DFT results

formula & case & method & H-I internuclear distance for the bond formed in going from reactants to products [Å] & Mayer bond order of the H–I bond formed in the reaction \\
\hline
the reactant complex of the gas-phase protolysis Ti(OH)I3 + H2O → Ti(OH)2I2 + HI & singlet & ωB97X-D3(BJ) & 2.74 & 0.04 \\